{"compound": "Cu substituting for Ta at the (11-21) twin boundary in WC-type TaN", "system": "most stable site, one solute atom per 0.66 nm²", "method": "r2SCAN meta-GGA", "shortest Cu-N distance from the solute [Å]": 2.00, "shortest Cu-Ta distance from the solute [Å]": 2.65, "Bader charge of the Cu solute [e]": 0.30, "Voronoi volume of the Cu solute [Å³]": 12.6}